LDA predicts that α-PbO2-type GeO2 [Pbcn] has a ΔHf of -2.0 eV/atom. Experiment gives GeO2 (phase not stated) a formation enthalpy of -580 kJ/mol, or -2 eV/atom (298 K).
PBEsol gives Mg3Ag2Zn [Cmmm] a ΔHf of -0.2 eV/atom.
SevenNet-l3i5+D3(BJ) (machine-learned potential) predicts that Sr2CdO3 [I4/mmm] has a ΔHf of -2.3 eV/atom.
PBEsol gives Ba4CaO5 [I4/m] a ΔHf of -2.6 eV/atom.
HSE06 gives trigonal Hf3STe5 [P3m1] (remark: doubtful: it includes the strain energy of another functional's geometry) a ΔHf of -1.1 eV/atom.
RPA@r2SCAN predicts that orthorhombic B4Mo3 [Immm] has a ΔHf of -0.4 eV/atom.
HSE06 predicts that tetragonal LaTi2Zn [P4mm] has a ΔHf of 0.0 eV/atom.
r2SCAN gives LiIrO2 [R-3m] a ΔHf of -1.2 eV/atom.